First-principles data

We ran r²SCAN on KRb2CsS2 (space group #115) and found that its calculated lowest direct bandgap is 2.415 eV.
When CuNiC4N4 (space group #63) is calculated with BEEF-vdW (remark: doubtful: it relaxed to a cell whose proportions differ from the given one's by over 8%), the magnetic moment is 0.1 μ_B/atom.
When NaCsS (space group #166) is calculated with r²SCAN, the calculated band gap E_g is 2.4 eV.
We ran r²SCAN on HfZr2Ti3Nb3Ga3 (space group Cmm2) and found that its average distance from Zr to its 14 nearest neighbors is 3.097 angstrom.
We ran HSE06+D3 on BBr3 (space group P63/m) (at 4 GPa) and found that its lowest Γ-point phonon frequency excluding acoustic modes (imaginary reported as negative) is 46.24 cm⁻¹.
When NaLi2As (space group R3m) is calculated with GGA-PBEsol, the electron effective mass m* is 0.10 m_e.
When AlGa2InAs4 (space group #25) is calculated with rVV10, the calculated lowest direct bandgap is 0.281 eV.
We ran HSE on AlAgSiTe3Se (space group #1) and found that its calculated band gap E_g is 2.2 eV.
We ran BEEF-vdW on Al2CuNi (space group #123) and found that its lowest Γ-point phonon frequency excluding acoustic modes (imaginary reported as negative) is 87.46 cm⁻¹.
When SnMnCa (space group #129) is calculated with GGA-PBEsol, the maximum site-projected spin moment is 3.599 μ_B.
We ran GGA-PBEsol on Ca2H2BrI (space group #99) (lattice parameters set to Sr2H2BrI values) and found that its static relative permittivity is 15.
We ran BLYP on NiAuIn (space group Imma) and found that its D(E) averaged from about 0.2 eV below to about 0.2 eV above E_F is 0.379 states/eV per atom.
When CdFrI3 (space group #221) is calculated with optPBE-vdW, the formation enthalpy is -1.2 eV/atom.
We ran SCAN+rVV10 on La3Te2S (space group #164) (under 2 GPa) and found that its atomic volume is 30 A^3/atom.
When Al4Co (space group #139) is calculated with LDA, the formation enthalpy is -0.3 eV/atom. In experiments on Al4Co (γ), the formation enthalpy is -161 kJ/mol.
We ran rev-vdW-DF2 on Se (space group R-3) and found that its density ρ is 4.897 g/cm³ and its a-axis length is 11.00 angstrom. As measured, Se (R-3) has a density of 4.71 g/cm³ (rhombohedral Se6) and a = 11.362, c = 4.429 Å (rhombohedral Se6 (cyclohexaselenium), 293 K, X-ray diffraction).